First-principles data

* tetragonal Fe$_4$ZrSi$_2$ (P4$_2$/mnm), (100) surface plane, 10.3 Å slab: PBEsol surface formation energy 2.9 J m-2
* Zr2TaGe2 (P4/mbm), (100) surface, 3.5 Å film: PBEsol surface formation energy 2.5 J m-2
* NaAsS2 (C2/c), (001) surface, 8.2 Å film: PET-OMat-S (machine-learned potential) surface formation energy 0.1 J m-2
* tetragonal Au$_5$Co (P4/mmm), (110) surface plane, 8.1 Å slab: r²SCAN surface formation energy 1.2 J m-2
* hexagonal cadmium monoxide (P6$_3$/m), (0001) surface plane, 7.4 Å slab: PBEsol+D3(BJ) (remark: doubtful: it includes the strain energy of another functional's geometry) surface formation energy 1.0 J m-2 [observed: CdO (Fm-3m): mean surface energy 0.5 J/m² (rough surface enthalpy from heat of dissolution of powder, heat of solution calorimetry)]
* orthorhombic Mo$_2$Nb$_2$Zr (Cmcm), (001) surface plane, 4.7 Å slab: r²SCAN surface formation energy 2.3 J m-2
* monoclinic AgAu$_4$ (C2/m), (110) surface plane, 6.9 Å slab: r2SCAN+SOC (remark: doubtful: it includes the strain energy of another functional's geometry) surface formation energy 1.2 J m-2
* tetragonal Ru$_3$NbGe$_2$ (P4/mmm), (101) surface plane, 5.7 Å slab: HSE06 (remark: doubtful: it includes the strain energy of another functional's geometry) surface formation energy 2.1 J m-2
* monoclinic RhNb (P2/m), (001) surface plane, 18.0 Å slab: OFR2 (remark: doubtful: it includes the strain energy of another functional's geometry) surface formation energy 2.3 J m-2
* cubic IrNbTaTi (F$\bar{4}$3m), (110) surface plane, 11.2 Å slab: MS-B86bl (remark: doubtful: it includes the strain energy of another functional's geometry) surface formation energy 2.5 J m-2
* orthorhombic AlCoNb (Pnma), (100) surface plane, 9.0 Å slab: PBEsol surface formation energy 2.6 J m-2
* rhombohedral ZnPt$_2$Rh (R$\bar{3}$m), (11$\bar{2}$0) surface plane, 9.6 Å slab: HISS (remark: doubtful: it includes the strain energy of another functional's geometry) surface formation energy 1.9 J m-2